Calculated properties

Calculations on a L10 FePt(110) slab (7.6 Å film) with LDA (VWN) (remark: doubtful) yield a spin polarization ratio near the Fermi energy of -49.69 %.
With r²SCAN+rVV10, we obtain for a two-dimensional (2D) nanosheet of WMoS$_2$Se$_2$ (space group Pm) (2 layers) a cleavage energy E$_{cl}$ of 0.41 J/m^2.
With MACE-MPA-0 (machine-learned potential), we obtain for Ga$_4$P$_2$NAs (space group Pm) a mixing energy relative to Ga$_4$P$_3$As and Ga$_4$N$_3$As in the Pmm2 structure of 58.92 meV per atom.
Calculations on TaMo$_4$ (space group R$\bar{3}$m) with SCAN yield a density of states within about 0.2 eV of the Fermi energy of 0.450 states/eV per atom.